Calculated properties

the formation of Al(N(CH3)2)3Cl* and Rh(PF3)2* from Al(N(CH3)2)3* and RhCl(PF3)2* on the Al/Rh termination of RhAl(110) was studied in RPBE//rev-vdW-DF2 (remark: this method puts whole depositions too far uphill), where its energy of reaction with all species adsorbed separately equals -0.21 eV. interstitial H at the Σ5 (310)[001] symmetric tilt grain boundary in CsCl-type NiAl (one solute atom per 0.78 nm²) was studied in RPBE (remark: not checked against measurements), where its E_seg at the most stable site, relative to a bulk NiAl interstitial site (negative = bound) equals -0.69 eV. Within transition-state theory on rev-vdW-DF2//r2SCAN+rVV10, the reaction HfCl4 → HfCl3* + Cl* on amorphous InGaZnO4 with 6.9 OH per nm² (1.16 nm² cell, gas at 10 Pa) (remark: this method missed its lab check on sticking probabilities; a lower path may exist; an unconfirmed saddle; includes a rearrangement of the surface; one patch of a glass that a learned potential made; other bonds change too; the adsorbed molecule has a nearly broken bond; the slab has a lower form; with estimated vibrations) is found to have an Arrhenius activation energy referenced to the adsorbed state at 250 °C of 1.25 eV, a log k (base 10, k in s⁻¹) for the surface reaction from the adsorbed state at 250 °C of 0.7 and a log10(forward TOF / s⁻¹) at 250 °C, without the back reaction of 0.7. Bi at the coincidence interface of Cu(111) with two sheets of graphene (a single solute atom per 0.66 nm², 12:13 in-plane cell ratio, misoriented by 16.1°, graphene strained -1.5%/-1.5%) was studied in RPBE+D4 (remark: not checked against measurements; an idealized interface, with no sites tried inside the graphene), where its segregation energy at the most stable site, relative to a substitutional site in bulk Cu (negative = favorable segregation) equals -2.19 eV.